DFT results

## tetragonal Na₂CdCl₄ [I4̄2d]
r²SCAN results
net spin moment: 0.00 Bohr magnetons per atom

## trigonal YRu₂O₆ [P3̄1m]
r²SCAN results
net spin moment: 0.00 Bohr magnetons per atom